Crystal  Symmetry  Case  Method  Remark  Result
Al1 La1 Ni4  P-6m2  -  PBE  -  electronic density of states near the Fermi level (within about 0.4 eV) 0.678 states/eV per atom
Rh1 Ru5  Pmm2  rhodium-site silver, dopant: Ag, 25%  r2SCAN  -  electronic density of states near the Fermi level (within about 0.4 eV) 0.877 states/eV per atom
Al1 B5 Sb6  P3m1  boron-site tin (site 3 of 5), 1 of 20 replaced  r2SCAN  doubtful  electronic density of states near the Fermi level (within about 0.4 eV) 0.125 states/eV per atom
ZrTiH4  C2/m  neutral C interstitial, 24-atom cell  WC  -  electronic density of states near the Fermi level (within about 0.4 eV) 0.372 states/eV per atom
TiNiSi2  Pmmm  -  PBEsol  -  electronic density of states near the Fermi level (within about 0.4 eV) 0.509 states/eV per atom
C1 Ge3  Cm  germanium-site antimony (site 1 of 12), 1 of 36 replaced  GFN1-xTB (tight binding)  -  electronic density of states near the Fermi level (within about 0.4 eV) 0.100 states/eV per atom
C14 YOs2  P63/mmc  -  r2SCAN  -  electronic density of states near the Fermi level (within about 0.4 eV) 0.866 states/eV per atom
beta-tin-type indium(III) antimonide  -  ε_biaxial = -0.8%, strain plane (001)  r2SCAN  -  electronic density of states near the Fermi level (within about 0.4 eV) 0.382 states/eV per atom
Na2 Pb7  P-3m1  -  PBE  -  electronic density of states near the Fermi level (within about 0.4 eV) 0.529 states/eV per atom; max. Γ phonon freq. (computed cell) 99.44 cm-1
Heusler Co2MnGa  Fm-3m  neutral Co vacancy, 32-atom cell  LDA  -  electronic density of states near the Fermi level (within about 0.4 eV) 0.869 states/eV per atom; spin polarization P close to the Fermi level 53.70 %; total spin moment per cell 30.37 Bohr magnetons; largest on-site spin moment 2.644 Bohr magnetons
C2 Si1 W1  P3m1  silicon-site gallium (site 2 of 2), 1 of 8 replaced  PBE  -  electronic density of states near the Fermi level (within about 0.4 eV) 0.347 states/eV per atom
Ge6 Pb1 Si4 Sn1  Pm  -  PBE  -  electronic density of states near the Fermi level (within about 0.4 eV) 0.062 states/eV per atom; mixing enthalpy with respect to Pmn21 SnSi2Ge3 and Pmn21 PbSi2Ge3 1.171 meV atom⁻¹
molybdenum monoboride  I41/amd  (110)-oriented surface, 6.6-Å-thick slab  r2SCAN  -  electronic density of states near the Fermi level (within about 0.4 eV) 0.468 states/eV per atom
TiWAl6  C2/m  neutral Ti-on-Al antisite (next to 8 Al, 2 Ti and 2 W), 24-atom cell  r2SCAN  -  electronic density of states near the Fermi level (within about 0.4 eV) 0.297 states/eV per atom
Hf3ZrSn4S8Se8  -  sheet  PBE  doubtful  electronic density of states near the Fermi level (within about 0.4 eV) 0.139 states/eV per atom
Ge7C  P3m1  -  GFN1-xTB (tight binding)  -  electronic density of states near the Fermi level (within about 0.4 eV) 0.164 states/eV per atom
molybdenum phosphide  P3m1  neutral molybdenum-site vacancy, biaxial ε_∥ = +1.2% on (0001), 36 atoms/cell  PBEsol  -  electronic density of states near the Fermi level (within about 0.4 eV) 0.418 states/eV per atom
Al1 C1 Cr1 Ta1  P-3m1  tantalum-site titanium, dopant: Ti, 25%  r2SCAN  doubtful: the average over energy may be far from the value at the Fermi level itself, and can even change the other way  electronic density of states near the Fermi level (within about 0.4 eV) 0.485 states/eV per atom
Ag2 Ga1 Sr1  R-3m  strontium-site calcium, dopant: Ca, 25%  optB88-vdW  -  electronic density of states near the Fermi level (within about 0.4 eV) 0.475 states/eV per atom
Ge2 Ni1 Pt1  Pmn21  (100)-oriented surface, 5.4-Å-thick slab  rev-vdW-DF2  -  electronic density of states near the Fermi level (within about 0.4 eV) 0.525 states/eV per atom
Fe1 Ru3  Pm-3m  -  PBEsol  -  electronic density of states near the Fermi level (within about 0.4 eV) 1.157 states/eV per atom; spin polarization P close to the Fermi level -11.78 %; Hill shear modulus 181.5 GPa; Young's modulus E in the Hill approximation 452.1 GPa; max. Γ phonon freq. (computed cell) 183.0 cm-1; largest on-site spin moment 1.316 Bohr magnetons
C3 Ge1 Si3 Sn1  Pmm2  -  r2SCAN+rVV10  -  electronic density of states near the Fermi level (within about 0.4 eV) 0.083 states/eV per atom
selenium  Pbam  chlorine at a substitutional site, 1 of 32 replaced  RPBE  doubtful  electronic density of states near the Fermi level (within about 0.4 eV) 0.442 states/eV per atom
Ba3 O9 Ru2 Zr1  P63/mmc  neutral ruthenium-site vacancy, cell size N_atoms = 30  PBEsol  -  electronic density of states near the Fermi level (within about 0.4 eV) 0.533 states/eV per atom